CdHgSSe (space group R3m) by revPBE+D3(BJ) -> lowest zone-center optical phonon frequency (negative if imaginary) 18.90 cm^-1
MoS$_2$, ultrathin sheet by RPBE -> lowest zone-center optical phonon frequency (negative if imaginary) 271.9 cm^-1
MnFe2Pd4Co5 (space group Pmm2) by SevenNet-l3i5 (machine-learned potential) -> lowest zone-center optical phonon frequency (negative if imaginary) 28.08 cm^-1
B2 RuAl (space group Pm$\bar{3}$m), -0.5% biaxial strain in the (111) plane by PET-MAD-S 1.6 (machine-learned potential) -> lowest zone-center optical phonon frequency (negative if imaginary) 318.4 cm^-1
Ti3V3GeSi2 (space group P-62m) by MACE-MPA-0 (machine-learned potential) -> lowest zone-center optical phonon frequency (negative if imaginary) 128.1 cm^-1
Ga2NP (space group P3m1) by optB88-vdW -> lowest zone-center optical phonon frequency (negative if imaginary) 84.24 cm^-1
Hf$_2$Nb$_2$Si$_3$Ge (space group Pm) by SevenNet-l3i5 (machine-learned potential) -> lowest zone-center optical phonon frequency (negative if imaginary) 91.84 cm^-1
rhombohedral KNbO$_3$, +2% uniaxial strain along [0001] by PBE -> lowest zone-center optical phonon frequency (negative if imaginary) 162.0 cm^-1, direction-averaged optical dielectric constant 4.971; vs measured: unstrained KNbO3 (Amm2): electronic permittivity = 4.5 (single crystal, at 1060 nm, square of refractive index at 1.06 um)